Computed values

At the DFT-r2SCAN level, Ti5Ta5P6 in Amm2 shows a reflectance (450 nm) of 52 %, a reflectance (550 nm) of 55 %, a reflectance (633 nm) of 58 % and a reflectance (650 nm) of 58 %.

At the DFT-r2SCAN level, monoclinic CuAu5Ga4 in C2/m, No. 12 shows a reflectance (450 nm) of 69 %, a reflectance (550 nm) of 73 %, a reflectance (633 nm) of 74 % and a reflectance (650 nm) of 74 %.